DFT results

compound & case & theory & remark & result \\
\hline
a-HfO$_2$ (6.7 OH/nm²) & surface Hf atom (bonded to 6 O, and to O of the adsorbate; 3.2 Å below the adsorbate-free surface's top heavy atom) beside intact adsorbed tBuCOOH, at a coverage of 0.84/nm² & r²SCAN ΔSCF on r²SCAN+rVV10 geometries & its lab check passed, but had no case like this; one small patch, and a learned potential made the glass; at best metastable, as a reacted form is lower; less sure for a transition metal in a compound & ΔBE(Hf 4f7/2) vs. the substrate peak 0.34 eV; Hf 4f7/2 BE shift from the substrate line (initial-state part only) 0.25 eV; Hf 4f7/2 final-state shift vs. the substrate line 0.09 eV \\
α-cristobalite SiO$_2$ (101) with silanol number α$_{OH}$ = 4.9 nm⁻² (single silanols) & Hf atom (in C12H15HfO; bonded to O and 10 C, and to O of the surface) of the adsorbed product of the step O-Hf(MeCp)2(OMe)* + H2O + H2O → O-Hf(MeCp)2(OH)* + MeOH + H2O (earlier: Hf(MeCp)2Me(OMe) binds at O-H and loses Me as CH4), at a coverage of 0.61/nm² & PBEsol ΔSCF on r²SCAN+rVV10 geometries & not checked against measurements; the product may have lower forms; less sure for a transition metal in a compound & core-level Hf 4f7/2 binding-energy shift (relative to Hf bonded to O and 11 C in gaseous Hf(MeCp)2Me(OMe)) 1.05 eV \\